crystal	space group	system	theory	result	measured
rhombohedral ordered AlP$_{0.4}$Sb$_{0.6}$	R3m, #160	-	rMS-RPBEl	hole mass (harmonic mean over directions) 0.263 m_e	-
NaCl-type neptunium monosulfide	-	-	r2SCAN	density of states within about 0.2 eV of the Fermi level 1.776 states/eV per atom; mean Fermi velocity 1.731 10⁵ m/s; spin polarisation near the Fermi level 68.09 %; largest spin moment on one atom 3.871 μB	ordered moment = 0.9 μB (for Np, 4.2 K)
hexagonal Hf$_2$ZrMo$_3$N$_6$ (hafnium zirconium molybdenum nitride)	P-62m, #189	(10-10) surface, film 13.2 angstroms in thickness	N12	density of states within about 0.2 eV of the Fermi level 0.405 states/eV per atom	-
rhombohedral ordered In$_{0.125}$Ga$_{0.875}$As$_{0.125}$Sb$_{0.875}$	R3m, #160	neutral gallium monovacancy (VGa) (site 2 of 7), 48-atom supercell	PBEsol	mean outward shift of the defect site's first shell of neighbours -0.374 Å; largest shift of a host atom 0.452 Å	-